formula & space group & system & method & density of states within about 0.4 eV of the Fermi level [states/eV per atom] \\
\hline
Ni3RuY2P4 & P-4m2 & neutral v_P (site 1 of 3), 30-atom cell & SOGGA11 & 0.531 \\